Calculated properties

At the rev-vdW-DF2 level, a FeB-type hafnium monosilicide(100) slab (Pnma) (t<sub>film</sub> = 10.2 Å) shows a work function Φ of 3.2 eV.